First-principles data

| Compound | System | Method | Remark | 0 K thermochemical limit for the reaction [eV] |
|---|---|---|---|---|
| gas-phase dissociative electron attachment e⁻ + Ge(allyl)Cl3 → Ge(allyl)Cl2 + Cl⁻ | - | ωB97M-V//ωB97X-D3(BJ) | not checked against measurements | 0.37 |
| dissociative electron capture by gaseous SnBr₂ to give SnBr⁻ and atomic bromine | - | ωB97M-V//ωB97X-D3(BJ) | not checked against measurements | 1.87 |
| the gas-phase dissociative ionization e⁻ + EtCHO → CH2CH2CHO⁺ (much stretched) + H + 2 e⁻ | parent molecule: propanal | r2SCAN-D4//ωB97X-D3(BJ) | DFT may falsely share the charge between the ion's pieces | 12.29 |
| gas-phase dissociative ionization e⁻ + TiMe → Ti⁺ + CH3 + 2 e⁻ | - | ωB97M-V//ωB97X-D3(BJ) | not checked against measurements; unsure, as CCSD(T) disagrees | 8.71 |
| dipolar dissociation (DD) channel e⁻ + PO(OH)₂ → [OH]⁻ + [PO(OH)]⁺ + e⁻ (gas phase) | - | r2SCAN-D4//ωB97X-D3(BJ) | not checked against measurements | 11.63 |
| gas-phase dissociative ionization e⁻ + Hacnac → CH3NHC(CH)CH3⁺ (rearranged) + CH3CO + 2 e⁻ | parent molecule: 4-methylamino-3-penten-2-one | r2SCAN-D4//ωB97X-D3(BJ) | - | 9.31 |
| electron-induced heterolytic cleavage CHF=CF → C₂HF⁺ + F⁻ in the gas phase | parent molecule: 1,2-difluorovinyl radical | CCSD(T)//ωB97X-D3(BJ) | not checked against measurements | 10.15 |
| gas-phase electron-impact dissociative ionization NbO₂F + e⁻ → F⁺ + NbO₂ + 2e⁻ | - | ωB97M-V//ωB97X-D3(BJ) | not checked against measurements | 23.59 |
| dissociative electron ionisation of an isolated AsO₂(OH) molecule into AsO(OH)⁺, atomic oxygen and 2 outgoing electrons | - | PBE0-D3(BJ)//ωB97X-D3(BJ) | not checked against measurements | 13.22 |
| fragmentation of an isolated PH₂(SiH₃) molecule into PH₂⁻ and SiH₃ upon electron attachment | - | ωB97M-V//ωB97X-D3(BJ) | not checked against measurements | 1.83 |
| the gas-phase ion-pair formation e⁻ + Ga(NHMe) → Ga⁺ + NHMe⁻ + e⁻ | - | CCSD(T)//ωB97X-D3(BJ) | not checked against measurements | 8.93 |
| gas-phase dissociative ionization e⁻ + CoCp(N2) → CoCp + N2⁺ + 2 e⁻ | - | ωB97M-V//ωB97X-D3(BJ) | not checked against measurements | 16.82 |
| gas-phase dissociative ionization e⁻ + AlMePh → AlPh + CH3⁺ + 2 e⁻ | - | r2SCAN-D4//ωB97X-D3(BJ) | not checked against measurements | 12.17 |
| the gas-phase dissociative electron attachment e⁻ + SiH(SiH3)2 → SiH3SiH⁻ + SiH3 | - | ωB97M-V//ωB97X-D3(BJ) | not checked against measurements | 0.93 |
| gas-phase dissociative electron attachment e⁻ + Si(allyl)Me3 → SiMe3 + allyl⁻ | - | ωB97M-V//ωB97X-D3(BJ) | not checked against measurements | 2.86 |
| gas-phase dissociative ionization e⁻ + Zn(OH)(iPr-amd) → Zn(iPr-amd) + OH⁺ + 2 e⁻ | iPr-amd: N,N'-diisopropylacetamidinato | PBE0-D3(BJ)//ωB97X-D3(BJ) | not checked against measurements | 17.10 |